VRhPd2 [Pmmn]
functional: r2SCAN
DOS(EF): 0.57 per eV per atom

V5Mn [C2/m, No. 12]
functional: r2SCAN
DOS(EF): 1.02 per eV per atom

Ca2Cu5Zn5 [Pmmm]
functional: r2SCAN
DOS(EF): 0.40 per eV per atom

Mg2CuZn [P4/mmm, No. 123]
functional: r2SCAN
DOS(EF): 0.27 per eV per atom

YZrRhIr [P4mm]
functional: r2SCAN
DOS(EF): 0.71 per eV per atom

Mn3Fe2RhAs3 [Amm2, No. 38]
functional: r2SCAN
DOS(EF): 0.38 per eV per atom

Cu3Ag [Pmmm, No. 47]
functional: r2SCAN
DOS(EF): 0.28 per eV per atom

La8CoNiPt2 [P2/m, No. 10]
functional: r2SCAN
DOS(EF): 0.77 per eV per atom

YAg2Zn2 [I4/mmm]
functional: r2SCAN
DOS(EF): 0.48 per eV per atom

Ti3Mn2In [P4/mmm, No. 123]
functional: r2SCAN
DOS(EF): 0.40 per eV per atom

GdIr3B2 [P6/mmm, No. 191]
functional: r2SCAN
DOS(EF): 0.14 per eV per atom

SrYPd2Al4 [Amm2, No. 38]
functional: r2SCAN
DOS(EF): 0.49 per eV per atom

MgHf4S8 [C2/m, No. 12]
functional: r2SCAN
DOS(EF): 0.33 per eV per atom

Pd3In2 [P63/mmc, No. 194]
functional: r2SCAN
DOS(EF): 0.26 per eV per atom

La6Ir2TeSe3 [C2/m, No. 12]
functional: r2SCAN+rVV10
DOS(EF): 0.51 per eV per atom

SrNiIn [Pnma, No. 62]
functional: r2SCAN
DOS(EF): 0.61 per eV per atom